First-principles data

Mo₂BiNaO₆ [#225] | DFT-r2SCAN | ratio of the second-greatest to the greatest of the three principal plasma energies 0.77 | share of sunlight that a flat surface absorbs 33 % | transmittance of daylight through a film 10 nm thick 67 % | plasmonic quality −ε1/ε2 at 633 nm 1.72 | reflectance at 633 nm 75 % | redness a* less yellowness b* -27
CaPt4Sn12 [Im-3] | DFT-r2SCAN | ratio of the second-greatest to the greatest of the three principal plasma energies 1 | share of sunlight that a flat surface absorbs 35 % | transmittance of daylight through a film 10 nm thick 19 % | plasmonic quality −ε1/ε2 at 633 nm 0.00 | reflectance at 633 nm 49 % | contrast of the reflectance between polarisations at 633 nm 0 points
IrNa₃B [#129] | DFT-r2SCAN | ratio of the second-greatest to the greatest of the three principal plasma energies 1 | share of sunlight that a flat surface absorbs 31 % | transmittance of daylight through a film 10 nm thick 72 % | plasmonic quality −ε1/ε2 at 633 nm 1.80 | reflectance at 633 nm 68 % | contrast of the reflectance between polarisations at 633 nm 33 points
HgCuAgGeSe₄ [#82] | r2SCAN+rVV10 (remark: only rough, in a semimetal) | ratio of the second-greatest to the greatest of the three principal plasma energies 1
TiGaAl2 [I4/mmm] | DFT-r2SCAN | ratio of the second-greatest to the greatest of the three principal plasma energies 1 | share of sunlight that a flat surface absorbs 48 % | transmittance of daylight through a film 10 nm thick 15 % | plasmonic quality −ε1/ε2 at 633 nm 0.00 | reflectance at 633 nm 50 % | contrast of the reflectance between polarisations at 633 nm 9 points
NiBaH₃ [#221] | DFT-r2SCAN | ratio of the second-greatest to the greatest of the three principal plasma energies 0.64 | share of sunlight that a flat surface absorbs 61 % | transmittance of daylight through a film 200 nm thick 1 % | plasmonic quality −ε1/ε2 at 555 nm 0.00 | reflectance at 555 nm 21 %
AuCu₄Ca [#216] | DFT-r2SCAN | ratio of the second-greatest to the greatest of the three principal plasma energies 1 | share of sunlight that a flat surface absorbs 33 % | transmittance of daylight through a film 10 nm thick 32 % | plasmonic quality −ε1/ε2 at 633 nm 0.46 | reflectance at 633 nm 60 % | contrast of the reflectance between polarisations at 633 nm 0 points
PtAuTe4 [P-3m1] | r2SCAN+rVV10 | ratio of the second-greatest to the greatest of the three principal plasma energies 1 | share of sunlight that a flat surface absorbs 24 % | transmittance of daylight through a film 10 nm thick 24 % | plasmonic quality −ε1/ε2 at 633 nm 1.38 | reflectance at 633 nm 81 % | contrast of the reflectance between polarisations at 633 nm 3 points
Sn₃Pd₄Ca₂ [#64] | DFT-r2SCAN | ratio of the second-greatest to the greatest of the three principal plasma energies 0.93 | share of sunlight that a flat surface absorbs 34 % | transmittance of daylight through a film 10 nm thick 42 % | plasmonic quality −ε1/ε2 at 633 nm 0.88 | reflectance at 633 nm 66 % | contrast of the reflectance between polarisations at 633 nm 2 points
Si₃C₂ [#160] | r2SCAN+rVV10 | ratio of the second-greatest to the greatest of the three principal plasma energies 1 | share of sunlight that a flat surface absorbs 60 % | transmittance of daylight through a film 10 nm thick 66 % | plasmonic quality −ε1/ε2 at 1064 nm 0.27 | reflectance at 1064 nm 46 % | contrast of the reflectance between polarisations at 1064 nm 2 points
Y5Ge6 [Cmmm] | DFT-r2SCAN | ratio of the second-greatest to the greatest of the three principal plasma energies 0.53 | share of sunlight that a flat surface absorbs 48 % | transmittance of daylight through a film 10 nm thick 29 % | plasmonic quality −ε1/ε2 at 633 nm 0.00 | reflectance at 633 nm 46 % | contrast of the reflectance between polarisations at 633 nm 6 points
NbCaN₂ [#166] | DFT-r2SCAN | ratio of the second-greatest to the greatest of the three principal plasma energies 1 | share of sunlight that a flat surface absorbs 56 % | transmittance of daylight through a film 10 nm thick 59 % | plasmonic quality −ε1/ε2 at 633 nm 0.00 | reflectance at 633 nm 20 % | contrast of the reflectance between polarisations at 633 nm 3 points
Hf5N4 [P-3m1] | DFT-r2SCAN | ratio of the second-greatest to the greatest of the three principal plasma energies 0.88 | share of sunlight that a flat surface absorbs 33 % | transmittance of daylight through a film 10 nm thick 44 % | plasmonic quality −ε1/ε2 at 633 nm 1.01 | reflectance at 633 nm 66 % | contrast of the reflectance between polarisations at 633 nm 17 points
ZrAlTe [#129] | DFT-r2SCAN | ratio of the second-greatest to the greatest of the three principal plasma energies 1 | share of sunlight that a flat surface absorbs 52 % | transmittance of daylight through a film 10 nm thick 35 % | plasmonic quality −ε1/ε2 at 633 nm 0.00 | reflectance at 633 nm 38 % | contrast of the reflectance between polarisations at 633 nm 2 points
Al₂Pd₂Sr [#129] | DFT-r2SCAN | ratio of the second-greatest to the greatest of the three principal plasma energies 1 | share of sunlight that a flat surface absorbs 26 % | transmittance of daylight through a film 10 nm thick 39 % | plasmonic quality −ε1/ε2 at 633 nm 1.02 | reflectance at 633 nm 69 % | contrast of the reflectance between polarisations at 633 nm 11 points
Sc₄CN₃ [#221] | DFT-r2SCAN | ratio of the second-greatest to the greatest of the three principal plasma energies 1 | share of sunlight that a flat surface absorbs 60 % | transmittance of daylight through a film 10 nm thick 59 % | plasmonic quality −ε1/ε2 at 633 nm 0.00 | reflectance at 633 nm 24 % | contrast of the reflectance between polarisations at 633 nm 0 points
Mo₄W₂Nb₃ [#164] | DFT-r2SCAN | ratio of the second-greatest to the greatest of the three principal plasma energies 1 | share of sunlight that a flat surface absorbs 34 % | transmittance of daylight through a film 10 nm thick 17 % | plasmonic quality −ε1/ε2 at 532 nm 0.00 | reflectance at 532 nm 56 % | contrast of the reflectance between polarisations at 532 nm 0 points
Ti3MoC3 [Cmcm] | DFT-r2SCAN | ratio of the second-greatest to the greatest of the three principal plasma energies 0.85 | share of sunlight that a flat surface absorbs 46 % | transmittance of daylight through a film 10 nm thick 25 % | plasmonic quality −ε1/ε2 at 633 nm 0.00 | reflectance at 633 nm 49 % | contrast of the reflectance between polarisations at 633 nm 5 points
VNbNdBaO₆ [#113] | DFT-r2SCAN | ratio of the second-greatest to the greatest of the three principal plasma energies 1 | share of sunlight that a flat surface absorbs 73 % | transmittance of daylight through a film 200 nm thick 10 % | plasmonic quality −ε1/ε2 at 555 nm 0.00 | reflectance at 555 nm 11 % | contrast of the reflectance between polarisations at 555 nm 9 points
Ta9As [Cmcm] | r2SCAN+rVV10 | ratio of the second-greatest to the greatest of the three principal plasma energies 0.51 | share of sunlight that a flat surface absorbs 39 % | transmittance of daylight through a film 10 nm thick 24 % | plasmonic quality −ε1/ε2 at 633 nm 0.00 | reflectance at 633 nm 54 % | contrast of the reflectance between polarisations at 633 nm 2 points
Ba15O14 [P-3m1] | DFT-r2SCAN | ratio of the second-greatest to the greatest of the three principal plasma energies 1 | share of sunlight that a flat surface absorbs 88 % | plasmonic quality −ε1/ε2 at 1550 nm 0.21 | reflectance at 1550 nm 29 % | contrast of the reflectance between polarisations at 1550 nm 8 points
Zn₁₇La₂ [#166] | DFT-r2SCAN | ratio of the second-greatest to the greatest of the three principal plasma energies 0.96 | share of sunlight that a flat surface absorbs 33 % | transmittance of daylight through a film 10 nm thick 11 % | plasmonic quality −ε1/ε2 at 633 nm 0.10 | reflectance at 633 nm 65 % | contrast of the reflectance between polarisations at 633 nm 1 points
ZrY₄N₃Cl₄ [#166] | r2SCAN+D4 | ratio of the second-greatest to the greatest of the three principal plasma energies 1 | share of sunlight that a flat surface absorbs 55 %
Rb8HfS4 [F-43m] | r2SCAN+rVV10 (remark: only rough, in a semimetal) | ratio of the second-greatest to the greatest of the three principal plasma energies 1
Ni₃Fe₇ [#12] | DFT-r2SCAN | ratio of the second-greatest to the greatest of the three principal plasma energies 0.99 | share of sunlight that a flat surface absorbs 34 % | transmittance of daylight through a film 200 nm thick 0.00 % | plasmonic quality −ε1/ε2 at 555 nm 0.19 | reflectance at 555 nm 56 % | contrast of the reflectance between polarisations at 555 nm 2 points
Zr₅Al₂N₈ [#164] | DFT-r2SCAN | ratio of the second-greatest to the greatest of the three principal plasma energies 1 | share of sunlight that a flat surface absorbs 60 % | transmittance of daylight through a film 200 nm thick 5 % | plasmonic quality −ε1/ε2 at 555 nm 0.00 | reflectance at 555 nm 30 % | contrast of the reflectance between polarisations at 555 nm 50 points
LaNiO3 [R-3c] | DFT-r2SCAN | ratio of the second-greatest to the greatest of the three principal plasma energies 0.97 | share of sunlight that a flat surface absorbs 69 % | transmittance of daylight through a film 200 nm thick 0.00 % | plasmonic quality −ε1/ε2 at 555 nm 0.00 | reflectance at 555 nm 24 % | contrast of the reflectance between polarisations at 555 nm 2 points
MgAl3Si4 [Im-3m] | DFT-r2SCAN | ratio of the second-greatest to the greatest of the three principal plasma energies 1 | share of sunlight that a flat surface absorbs 7 % | transmittance of daylight through a film 10 nm thick 7 % | plasmonic quality −ε1/ε2 at 300 nm 5.27 | reflectance at 300 nm 91 % | contrast of the reflectance between polarisations at 300 nm 0 points
PdMgSrNa₇ [#99] | DFT-r2SCAN | ratio of the second-greatest to the greatest of the three principal plasma energies 1 | share of sunlight that a flat surface absorbs 14 % | transmittance of daylight through a film 10 nm thick 70 % | plasmonic quality −ε1/ε2 at 633 nm 3.33 | reflectance at 633 nm 84 % | contrast of the reflectance between polarisations at 633 nm 5 points
CrB-type YGe | DFT-r2SCAN | ratio of the second-greatest to the greatest of the three principal plasma energies 0.53 | share of sunlight that a flat surface absorbs 52 % | transmittance of daylight through a film 10 nm thick 31 % | plasmonic quality −ε1/ε2 at 633 nm 0.00 | reflectance at 633 nm 39 % | contrast of the reflectance between polarisations at 633 nm 2 points
YSiI [#164] | DFT-r2SCAN | ratio of the second-greatest to the greatest of the three principal plasma energies 1 | share of sunlight that a flat surface absorbs 51 % | transmittance of daylight through a film 200 nm thick 2 % | plasmonic quality −ε1/ε2 at 555 nm 0.00 | reflectance at 555 nm 34 % | contrast of the reflectance between polarisations at 555 nm 2 points
Sc₈Sb₂TeSeI₈ [#10] | DFT-r2SCAN | ratio of the second-greatest to the greatest of the three principal plasma energies 0.87 | share of sunlight that a flat surface absorbs 70 % | transmittance of daylight through a film 200 nm thick 4 % | plasmonic quality −ε1/ε2 at 555 nm 0.00 | reflectance at 555 nm 13 % | contrast of the reflectance between polarisations at 555 nm 10 points